DFT results

Crystal & Symmetry & Case & Method & Calculated energy band gap [eV] \\
\hline
monoclinic Mg4ZnCdO6 & C2, #5 & ε_[010] = +2%, uniaxial & HSE12 & 4.1 \\